Simulation summary

- GaAcF₆ (space group R3̄m), 16 GPa: HSE06 (remark: without LO-TO splitting) top zone-centre optical mode 663 cm^-1
- CuCo₂Nb (space group Fm3̄m): optB88-vdW electronic DOS in a window of about ±0.2 eV centered on the Fermi energy 0.412 states/eV per atom, average Fermi velocity 3.370 10⁵ m/s
- ZnOsNa₂C₆N₆ (space group Fm3̄m): HSE06 calculated E_gap 3.4 eV
- CuPd₂Fe (space group P4/mmm), +1.5% uniaxial strain parallel to [001]: PBEsol+SOC electronic DOS in a window of about ±0.2 eV centered on the Fermi energy 0.708 states/eV per atom, maximum local spin moment 3.003 μB, largest magnitude of the atomic orbital moment μ_L 0.073 μB
- monoclinic fergusonite lutetium orthoniobate, +2.4% uniaxial strain parallel to [100]: DD-r²SCANH calculated E_gap 6.2 eV
- BiHf₄Zn₄Sb₃ (space group I4mm): PET-OMAD-S (machine-learned potential) transverse sound velocity v_t of the polycrystalline aggregate 1.964 km/s, elastic Debye temperature θ_D 237.0 K
- AlB3N4 (space group P-4m2), +3% uniaxial strain along [110]: PBEsol calculated E_gap 3.0 eV
- RbH₂I (space group Pmmn): r²SCAN (remark: doubtful: it includes the strain energy of another functional's geometry) E_form -0.9 eV atom⁻¹
- Bi₂SnZn (space group I4̄2d), +0.75% uniaxial strain parallel to [001]: r²SCAN wavenumber of the lowest-lying optical phonon at the Brillouin zone centre (negative if imaginary) 30.99 cm^-1
- cadmium(II) selenide (space group P4₂/mnm): HSE12 (remark: without LO-TO splitting) top zone-centre optical mode 192 cm^-1
- Al₄CuPtY₂ (space group Amm2): PBEsol E_form -0.8 eV atom⁻¹
- Ba₂O₂Te (space group C2/m): HSE06 volume per atom 26 Å³/atom
- GaGe₂Sb (space group I4̄2d), 1.5 GPa: r²SCAN (remark: without LO-TO splitting) top zone-centre optical mode 285 cm^-1
- Ti₄C₂SbP (space group P6̄m2): HSE06 calculated E_gap 0.0 eV
- ScInB₂P₄ (space group I4̄2m): BEEF-vdW volume per atom 17 Å³/atom
- In₄N₂PAs (space group Pmm2): PET-MAD-S 1.6 (machine-learned potential) E_form -0.1 eV atom⁻¹
- W3Ti (space group Pmm2), on the lattice of W3Mo: PBEsol e-ph coupling constant 0.511, electronic mean free path at T = 300 K 2.966 nm
- Cs₄FrHBr₄ (space group I4/m): PBEsol relative permittivity ε_r (electronic contribution, averaged over directions) 2.769, isotropically averaged refractive index n(λ → ∞) 1.664, birefringence (n_e − n_o) 0.007
- GaMg₂Si (space group Amm2), uniaxial [100] strain of -2.25%, laterally clamped: r²SCAN average nearest-neighbour interatomic distance 2.562 angstrom, minimum first-shell distance around Ga 2.434 angstrom, longest Ga–neighbour distance in the first coordination sphere 2.920 angstrom
- AlB4N4P (space group R3m): PET-OMat-S (machine-learned potential) wavenumber of the lowest-lying optical phonon at the Brillouin zone centre (negative if imaginary) 153.5 cm^-1
- CsSiS₃ (space group P1̄), +0.75% uniaxial strain parallel to [100]: r²SCAN lattice parameter along the a axis 6.260 angstrom, lattice constant b 7.021 angstrom, c lattice constant 7.771 angstrom, mass per unit volume 3.002 g/cm³, average nearest-neighbour interatomic distance 2.422 angstrom, minimum first-shell distance around S 2.144 angstrom
- Ga₂Zn₆Ca₃Sr (space group R3m): PBEsol volume per atom 20 Å³/atom
- Ca₃SeSi₂C (space group Cmmm): HISS volume per atom 28 Å³/atom
- B2 CoGa (space group Pm-3m), +3% biaxial strain in the (111) plane, other dimensions held: LDA wavenumber of the lowest-lying optical phonon at the Brillouin zone centre (negative if imaginary) 205.2 cm^-1
- Zn₄Co₂Mn (space group R3̄m), at the lattice parameters of MnCo₂Al₄: PBEsol total magnetic moment per atom 0.6 μB per atom
- ordered Sr₂Se₀.₅S₂.₅ (space group Cm): PET-OMAD-S (machine-learned potential) volume per atom 25 Å³/atom
- HgCd₂S₂Te (space group I4̄m2): RPA@r²SCAN E_form -0.5 eV atom⁻¹
- NbMn (space group Pm-3m): LDA electronic DOS in a window of about ±0.2 eV centered on the Fermi energy 0.344 states/eV per atom, average Fermi velocity 6.450 10⁵ m/s, G_VRH 96.57 GPa, E_VRH 257.3 GPa, elastic stiffness constant C11 478.4 GPa, elastic stiffness constant C12 143.8 GPa
- Al₂Ga₂Sr₂TeS₇ (space group Cm), +1.2% uniaxial strain parallel to [100]: PBEsol E(ε) − E(0) 0.505 meV/atom, uniaxial stress (tension positive) 0.558 GPa
- Cd3AsBr2Cl (space group Pm): PBEsol volume per atom 34 Å³/atom
- InNaRb₂Br₄ (space group P2/m): LDA E_form -1.6 eV atom⁻¹
- TaHfLaO₆ (space group P4₂nm): r²SCAN (remark: without LO-TO splitting) top zone-centre optical mode 817 cm^-1